* interstitial H near the HfSiO₄/Si(001) interface, 0.1 Å into the amorphous HfSiO4 from interface 2, the lower (001) face of Si against HfSiO4, bonded to 2 Si at charge +1, bonded to 1 Si at charge -1: HISS (remark: one site in one model; shallow levels aren't counted) stable charge state q for E_F = E_V (Si) 1 e, stable charge state with the Fermi level at the conduction band minimum of Si -1 e
* a regular Si-Si bond with added OH near the interface of nitrided SiO2 on Si(001), 1.2 Å into the Si from interface 1: TASK (remark: one site in one model; shallow levels aren't counted; a lower structure may be missing) stable charge state q for E_F = E_V (Si) 1 e, stable charge state with the Fermi level at the conduction band minimum of Si -1 e
* Si-site N complexed with H in the vicinity of the Si(001)–Si₃N₄ interface, located in Si, interface 1 at a distance of 4.3 Å: HISS (remark: one site in one model; shallow levels aren't counted; the passivant doesn't stay bonded at the defect) stable charge state q for E_F = E_V (Si) 2 e, stable charge state with the Fermi level at the conduction band minimum of Si 0.00 e